Calculated properties

## Ge2Si3C3 [Amm2], neutral point defect V_Si (3-fold site), 32-atom supercell
v2-sregTM results
density of states within about 0.4 eV of the Fermi energy: 0.109 states/eV per atom

## RuPt4Cu2Al [P4/mmm], neutral point defect Al_Cu (next to 8 Pt and 4 Ru), 32-atom supercell
PBEsol results
density of states within about 0.4 eV of the Fermi energy: 0.906 states/eV per atom

## Hf4S4SeTe3 [P3m1]
rVV10 results
density of states within about 0.4 eV of the Fermi energy: 0.271 states/eV per atom

## W4Mo3C7 [P-6m2], Hf substituting for W (site 2 of 2), 8.33% Hf
HSE06 results
density of states within about 0.4 eV of the Fermi energy: 0.173 states/eV per atom

## Nb3Mo5CN7 [Pm], neutral point defect V_Mo (site 1 of 5), 32-atom supercell
optB88-vdW results
density of states within about 0.4 eV of the Fermi energy: 0.402 states/eV per atom

## TaMn2Si [Fm-3m], Ga substituting for Si, 1 in 8
r2SCAN results
density of states within about 0.4 eV of the Fermi energy: 0.614 states/eV per atom
spin polarization around the Fermi energy: -92.66 %
total spin moment ms of the cell: 9 μ_B
highest spin moment of any atom: 0.820 μ_B

## Pd4Zn2GaSn [P4/mmm], neutral point defect Ga_Zn (14-fold site), 32-atom supercell
HSE06 results
remark: doubtful: the average over energy may be far from the value at the Fermi level itself, and can even change the other way
density of states within about 0.4 eV of the Fermi energy: 0.287 states/eV per atom

## Ba4ScNb3O12 [Im-3m], neutral point defect B_i, 40-atom supercell
PBEsol results
density of states within about 0.4 eV of the Fermi energy: 0.194 states/eV per atom

## Ti2TaFe [P4/mmm], neutral point defect Ta_Fe, 32-atom supercell
HSE06 results
density of states within about 0.4 eV of the Fermi energy: 0.607 states/eV per atom

## Mg2Ga9Al [P4/mmm]
optB88-vdW results
density of states within about 0.4 eV of the Fermi energy: 0.380 states/eV per atom

## Sc4PdGa3 [Pmm2], neutral point defect V_Pd, 32-atom supercell
HSE06 results
density of states within about 0.4 eV of the Fermi energy: 0.565 states/eV per atom

## Hf2Ge [I4/mcm], point defect Ga_Ge, 1 in every 8 substituted
HSE06 results
density of states within about 0.4 eV of the Fermi energy: 0.343 states/eV per atom

## PtPS [P213]
PBEsol results
density of states within about 0.4 eV of the Fermi energy: 0.492 states/eV per atom

## Hf4IrZn3 [Pmmm], neutral point defect V_Hf (next to 8 Zn), 32-atom supercell
r2SCAN+SOC results
density of states within about 0.4 eV of the Fermi energy: 0.495 states/eV per atom

## AuInBi [C2/m]
BLYP results
density of states within about 0.4 eV of the Fermi energy: 0.383 states/eV per atom

## Ta3MnGa2C2 [P3m1], Zr substituting for Ta (site 2 of 3), 1 in 12
PBEsol results
density of states within about 0.4 eV of the Fermi energy: 0.468 states/eV per atom
spin polarization around the Fermi energy: -4.43 %
total spin moment ms of the cell: 4.537 μ_B
highest spin moment of any atom: 1.174 μ_B